Calculations on Be3HgZn3Se7 (R3m) with DFT (PBEsol) yield a hole effective mass m_h* harmonically averaged over directions of 0.424 mₑ.
Calculations on Cs2FeSe2 (Ibam) with HISS (remark: doubtful) yield a hole effective mass m_h* harmonically averaged over directions of 0.744 mₑ.